Q: What does DFT (r2SCAN) give for MgLaNi2Al2 (P-3m1, trigonal)?
A: The density of states within about 0.2 eV of the Fermi level is 0.610 states/eV per atom.

Task: estimate the DFT-PBEsol result for MoCo4Pt (F-43m).
Answer: density of states within about 0.2 eV of the Fermi level 1.536 states/eV per atom, spin polarisation near the Fermi level -56.88 %, shear modulus (Hill average) 128.3 GPa, Young's modulus (Hill average) 329.8 GPa, elastic constant C11 423.2 GPa and elastic constant C12 173.2 GPa

Q: What does SG4 give for MgScAg2 (P4/mmm, tetragonal)?
A: The density of states within about 0.2 eV of the Fermi level is 0.584 states/eV per atom and the mean Fermi velocity is 5.666 10⁵ m/s.

Q: What does hybrid DFT (HSE06) give for HfNi2Al5 (I4/mmm, tetragonal)?
A: The density of states within about 0.2 eV of the Fermi level is 0.219 states/eV per atom.

Task: estimate the DFT (r2SCAN) result for Ga2Mg5Bi (I4/mmm, tetragonal) (+1.6% equibiaxial strain in (001)).
Answer: density of states within about 0.2 eV of the Fermi level 0.375 states/eV per atom, energy relative to the unstrained cell 2.786 meV/atom and mean in-plane stress, positive in tension 1.245 GPa

Task: estimate the DFT (r2SCAN) result for Sc3ZrNi2 (P4/mmm, tetragonal) (with the lattice vectors of Sc3ZrPd2).
Answer: density of states within about 0.2 eV of the Fermi level 1.027 states/eV per atom

Q: What does SCAN give for TaNiGa (P-62m, hexagonal) (with the lattice vectors of ZrNiGa)?
A: The density of states within about 0.2 eV of the Fermi level is 0.830 states/eV per atom.

Q: What does DFT-PBEsol give for KTlInTiCl6 (R3) (+2% biaxial strain in the (11-20) plane, other dimensions held)?
A: The density of states within about 0.2 eV of the Fermi level is 0.739 states/eV per atom, the spin polarisation near the Fermi level is 100 %, the largest spin moment on one atom is 0.831 μB, the energy relative to the unstrained cell is 2.512 meV/atom and the mean in-plane stress, positive in tension is 0.644 GPa.

Q: What does DFT (r2SCAN) give for Hf4Zr2InBi2 (Amm2, orthorhombic)?
A: The density of states within about 0.2 eV of the Fermi level is 0.360 states/eV per atom.

Q: What does DFT (r2SCAN) give for Ga5P4As (R-3m, rhombohedral) (with the lattice vectors of In5P4As) (remark: doubtful)?
A: The density of states within about 0.2 eV of the Fermi level is 0.421 states/eV per atom.

Q: What does DFT-PBEsol give for ZrTaNb (P3m1, trigonal)?
A: The density of states within about 0.2 eV of the Fermi level is 1.400 states/eV per atom, the mean Fermi velocity is 2.880 10⁵ m/s, the shear modulus (Hill average) is 37.11 GPa, the Young's modulus (Hill average) is 102.9 GPa, the elastic constant C11 is 198.5 GPa and the elastic constant C12 is 147.8 GPa.

Q: What does DFT-PBEsol give for B2 VRu (under 4 GPa pressure)?
A: The density of states within about 0.2 eV of the Fermi level is 1.567 states/eV per atom and the mean Fermi velocity is 3.171 10⁵ m/s.